First-principles data

1. OH/NH-terminated β-Si3N4(0001) (6.0 OH nm⁻², 6.0 NH nm⁻²), band of the bend of OH bonded to Si (mixed with the antisymmetric Si-N stretch of NH bonded to two Si; Si-O stretch of OH bonded to Si; 9 modes per cell), cell area 1.5 nm²: PBEsol (remark: not checked against measurements) IR intensity per cell from the dynamic dipole normal to the surface 220 km/mol
2. Q³ α-cristobalite SiO2(101) surface (4.9 SiOH nm⁻²), band of the Si-O stretch of OH bonded to Si (mixed with the bend of OH bonded to Si; motion of the slab's own bonds; the lower in wavenumber of 2 such; 2 modes per cell) at the reacting site before the step O-MoOCl3* + NH3 → O-MoOCl2(NH2)* + HCl (earlier: MoOCl4 binds at O-H and loses Cl as HCl), cell area 1.6 nm²: r²SCAN+rVV10 (remark: not checked against measurements; less sure, as it couples to atoms that were held) IR intensity per cell from the dynamic dipole normal to the surface 16 km/mol
3. Ru(0001) covered by a quarter monolayer of hcp-hollow O in a (2×2) structure, band of the bend of CH bonded to two C and Ru (mixed with the C-C stretch of CH bonded to two C and Ru; the highest in wavenumber of 5 such; 3 modes per cell) at the reacting site after the step RuCp2 → C10H9Ru* + H* (RuCp2 dissociates at a C-H bond of a ring), cell area 1.0 nm²: rev-vdW-DF2 (remark: not checked against measurements; the product may have lower forms) IR intensity per cell from the dynamic dipole normal to the surface 1.1 km/mol
4. AlN(10-10) with OH and H coadsorbed one per site on all first-layer Al and N atoms respectively, band of the N-H stretch of weakly hydrogen-bonded NH bonded to three Al (one mode per cell) at the reacting site before the step O-H* + HfCl4 → O-HfCl3* + HCl, cell area 0.9 nm²: HSE06-D3(BJ) (remark: not checked against measurements; this method's intensities are noisy here, and weak ones by twofold or more) IR intensity per cell from the dynamic dipole normal to the surface 18 km/mol
5. hydroxylated m-HfO2(-111) (2.3 terminal OH and 2.3 μ-OH per nm²), band of the Mo-O stretch of O bonded to three Hf and Mo (mixed with the Mo-O stretch of OH bonded to Hf and Mo; Hf-O stretch of O bonded to three Hf and Mo; one mode per cell) at the reacting site after the step O-MoF5* + H2O → O-MoF4(OH)* + HF (earlier: MoF6 binds at O-H and loses F as HF), cell area 1.3 nm²: rev-vdW-DF2 (remark: not checked against measurements; other bonds also changed, which the equation doesn't show; the product may have lower forms) IR intensity per cell from the dynamic dipole normal to the surface 48 km/mol
6. Ge(110) with adsorbed H covering the rest of the surface, band of the rock of BH2 bonded to two Ge (mixed with the twist of BH2 bonded to two Ge; one mode per cell) at the reacting site after the step B2H6(g) → BH3* + BH3(g) (at two bonded surface atoms (bare Ge and bare Ge)), cell area 1.4 nm²: rev-vdW-DF2 (remark: not checked against measurements; the product may have lower forms) IR intensity per cell from the dynamic dipole normal to the surface 0.0 km/mol
7. bare GaN(10-10), band of the antisymmetric deformation of CH3 bonded to N (the higher in wavenumber of 2 such; 2 modes per cell) at the reacting site after the step SiMe3(NMe2) → SiMe3* + NMe2*, 1.0 nm² cell: PBEsol (remark: not checked against measurements; the product may have lower forms) IR intensity per cell from the dynamic dipole normal to the surface 1.3 km/mol
8. amorphous Al2O3 with 7.2 OH per nm², band of the bend of OH bonded to Al (mixed with the antisymmetric Al-O stretch of OH bonded to three Al; the lower in wavenumber of 2 such; one mode per cell) at the reacting site before the step O-H* + HfCl4 → O-HfCl3* + HCl, 1.1 nm² cell: PBEsol (remark: not checked against measurements; one small patch, and a learned potential made the glass; other bonds also changed, which the equation doesn't show; less sure, as it couples to atoms that were held; rough, from few k-points) IR band intensity per simulation cell (sum over both field directions parallel to the surface) 68 km/mol
9. a-InGaZnO4 terminated by OH at an areal density of 6.9 nm⁻², band of the symmetric C-H stretch of CH3 bonded to C (2 modes per cell) at the reacting site before the step O-SiH2(NEt2)* + H2O → O-SiH2(OH)* + HNEt2 (earlier: SiH2(NEt2)2 binds at O-H and loses NEt2 as HNEt2), cell area 1.2 nm²: rev-vdW-DF2 (remark: not checked against measurements; one small patch, and a learned potential made the glass) IR intensity per cell from the dynamic dipole normal to the surface 9.3 km/mol
10. bare Co(0001), band of the bend of CH bonded to two C and Co (mixed with the bend of CH bonded to two C; the highest in wavenumber of 3 such; 2 modes per cell) at the reacting site after the step aniline → NHPh* + H* (aniline dissociates at a bond to H), 0.8 nm² cell: PBEsol (remark: not checked against measurements; the product may have lower forms) IR intensity per cell from the dynamic dipole normal to the surface 0.2 km/mol
11. otherwise hydrogen-saturated 2×1 silicon (001) surface, band of the bend of GeH bonded to Ge and two Si (4 modes per cell) at the reacting site after the step Cl* + H* → HCl(g) (with one atom from each of two neighbouring top atoms that aren't dimerised (GeH-Cl and GeH-H); each site atom also has an outer H), cell area 2.4 nm²: rev-vdW-DF2 (remark: not checked against measurements; the product may have lower forms) IR intensity per cell from the dynamic dipole normal to the surface 0.2 km/mol
12. bare molybdenum (110) substrate, band of the Ga-C stretch of CH3 bonded to Ga and Mo (one mode per cell) at the reacting site after the step GaMe3 → GaMe2* + Me*, cell area 1.1 nm²: rev-vdW-DF2 (remark: not checked against measurements; the product may have lower forms) IR intensity per cell from the dynamic dipole normal to the surface 0.6 km/mol